DFT results

At the DD-r2SCAN level, the sulfur–oxygen complex (S_O–O_i) in alpha-quartz silica (most stable geometry for each charge state) (remark: the supercell may bias an open shell's anisotropy; not checked against measurements) shows a lowest of the three principal elastic dipole components, charge +1, Fermi level pinned to the VBM (positive = lattice dilation) of 2.6 eV, an elastic dipole P_mid (intermediate eigenvalue, positive for outward expansion of the crystal), charge +1, E_F = VBM of 7.4 eV and a largest principal value of the elastic dipole tensor in charge state +1 with the Fermi level at the VBM (positive for lattice expansion) of 13.9 eV.

According to r2SCAN+rVV10, the etch step (*N)3Si(NH2) + HF(g) + HF(g) → (*N)3SiF + HF(g) + NH3(g) (HF replacing NH2, with a second HF as the proton's relay) on a-Si3N4 surface model with 4.3 NH2 sites and 4.3 NH sites per nm² (initial d(Si-N) = 1.72, 1.75, 1.77, 1.77 Å at the reacting Si, 1.72 Å bond broken, cell area 1.16 nm²) (remark: this method missed its lab check on barriers; a higher saddle may lie on the way; its edge-sharing tetrahedra may be unusually reactive; one patch of a glass that a learned potential made; one site of one small amorphous model; the saddle covers only a later part of the step; the surface is metastable, as it has a lower form) has a TS energy relative to isolated reactants of -0.81 eV.

At the r2SCAN+rVV10 level, an O atom (in Cl2MoO2; bonded to Mo, and to Ge of the surface) of reacted MoO2Cl2 (inserted into a surface Ge-Ge bond) on dimerized Ge(100) (2×1) with a monolayer of H, one on each dimer atom (surface coverage 0.78 nm⁻²) (remark: other products may be lower) shows a length of the O–Mo bond of 1.81 angstrom, an O–Ge bond length to the surface of 1.84 angstrom and a vertical distance above the highest heavy atom of the adsorbate-free surface of 1.2 angstrom.

At the PBEsol ΔSCF on r2SCAN+rVV10 geometries level, a C atom (in C5H5Co; bonded to H, 2 C and Co; one of 5 alike) of the adsorbed product of the step O-H* + CoCp2 → O-Co(C5H5)* + CpH on hydroxyl-covered (0001) face of alpha-Al2O3 bearing 15.3 bridged OH groups per square nanometre (surface coverage 0.73 nm⁻²) (remark: its lab check passed, but had no case like this; the program warned about the relaxation's electronic state; the product may have lower forms) shows a binding energy E_b of the carbon 1s level with respect to the vacuum level of the surface without adsorbates (calibrated to one measured line) of 288.40 eV.

At the HSE06 on r2SCAN geometries level, a Zn atom (bonded to 4 O; to 5 O without the defect; 2.22 Å from the defect) at interstitial H (charge +1; as a hydroxyl; nearest metals Zn at 2.2 Å, Zn at 2.4 Å, Ga at 2.4 Å, In at 2.7 Å and Zn at 2.8 Å) in a-InGaZnO (In:Ga:Zn = 1:3:6) (remark: such values missed their lab check; a learned potential made the glass) shows a ⁶⁷Zn NQCC (C_Q) of 18.0 MHz.

At the rev-vdW-DF2 level, outward diffusion of carbon at the Si/Ti-terminated C54-TiSi2(131) surface (axis order a < b < c, 1.4 C·nm⁻², most stable subsurface site within the first 2.15 Å → most stable surface site) (remark: not checked against measurements; a host atom moved far off its site; a lower minimum on the inner side makes the barrier from there higher; the highest saddle may be that of a move along the surface; the saddle leads to a state with a displaced host atom) shows an overall barrier height excluding zero-point energy of 0.38 eV.

At the rev-vdW-DF2 level, a bilayer of GaSe-type GaInS2 (S-Ga-In-S from the bottom) on SnS2 in AbC AbbA stacking (sites lettered from the bottom, anions in capitals, strained to a common lattice) (remark: not checked against measurements) shows a VB edge position relative to E_vac on the upper side of -6.666 eV and a conduction-band minimum (CBM) measured from the upper-surface vacuum level of -5.788 eV.

At the HSE06 on r2SCAN geometries level, an O atom (bonded to 3 In and 1 Zn at 2.01 to 2.24 Å) in non-crystalline In-Zn oxide of metal composition In:Zn = 5:1 (no defects, quench #4) (remark: such values missed their lab check; a learned potential made the glass) shows a nuclear quadrupole coupling constant C_Q of ¹⁷O of 2.71 MHz.

According to HSE06, C on B's site next to O on N's site in BN [F-43m] (charge -1, spin 1/2, about Cs symmetry, nucleus: B with 4 N at 1.55 to 1.61 Å, 2.6 Å from the atom with the most spin, mean of 2 alike) has a nuclear quadrupole coupling constant of ¹¹B of 0.43 MHz, an EFG asymmetry (V_xx − V_yy)/V_zz of 0.68, a Voronoi spin population of the atom of 0.017 electrons, a l = 0 projected spin population in the atom's PAW sphere of 0.004 electrons and a N_p↑ − N_p↓ in the atom's PAW sphere of 0.011 electrons.

According to dielectric-dependent range-separated hybrid r2SCAN, an adatom of Ga on free-standing monolayer 2H-MoS2 (remark: depends on the cell's size; such values missed their lab check) has a (+1/0) level relative to the valence band maximum of 1.98 eV, a (+1/0) level's depth below the conduction band minimum of 0.78 eV and an absolute (+1/0) transition level (vacuum level = 0) of -4.68 eV.

According to HSE06, the niobium–tin complex (Nb_Hf–Sn_Hf) in monoclinic hafnium oxide (charge -2, spin 1/2, about C1 symmetry, nucleus: Hf with 7 O at 2.06 to 2.26 Å, 3.42 Å from the atom with the most spin) (remark: hardly checked against measurements for such a metal; the isotropic part lacks core polarization) has an isotropic hyperfine coupling constant of ¹⁷⁷Hf of 6.94 MHz and an axial part (A∥ − A_iso)/2 of the ¹⁷⁷Hf hyperfine tensor of 0.16 MHz.

According to HSE06 on r2SCAN geometries, an In atom (bonded to 5 O at 2.01 to 2.58 Å) in a-InGaZnO (In:Ga:Zn = 2:3:1) (no defects, quench #8) (remark: such values missed their lab check, which had only other elements; a learned potential made the glass) has a ¹¹⁵In NMR quadrupolar coupling parameter C_Q of -306 MHz.

According to RPBE//rev-vdW-DF2, SiClF2* → SiF2* + Cl* on Si-terminated ZrSi2(021) (c < a < b) (remark: not checked against measurements) has a reaction energy with each species adsorbed separately of -0.53 eV.

At the TASK level, O_i near the a-ZrO2/a-SiO2 interface (on the a-ZrO2 side, 0.6 Å from interface 1, bonds: 2 O at charge +2, 2 Si and 1 Zr at charge -2) (remark: one site in one model; includes a wider rearrangement of the stack; the defect moves or rebonds away from this site; not converged with the cell's size; an unsure charge correction; its depth differs with its charge; the same calculation in HSE06 missed its lab check) shows an E(+1/-2) − E_V, with E_V of amorphous ZrO2 of 0.79 eV.

At the PBEsol level, Ta-site Mo impurity at the screw dislocation (b = 1/2⟨111⟩) in Ta (tantalum) [Im-3m, no. 229] (b = 1/2⟨111⟩, ξ ∥ ⟨111⟩, defect repeated periodically every 8.5 Å along the line) shows a nearest-neighbor distance of Mo at the dislocation core of 2.72 angstrom, a q_Löwdin(Mo) at the dislocation core of 0.09 e, a distance r from the core center, most stable site of 5.8 angstrom and a percentage excess in Voronoi volume at its preferred site in the pristine core of -0.3 %.

According to HSE06, platinum on the yttrium site in YAl3N4 [Cm, no. 8] (ordered alloy) has a free-to-bound emission linewidth at 300 K (hole capture in charge state -1) of 0.50 eV.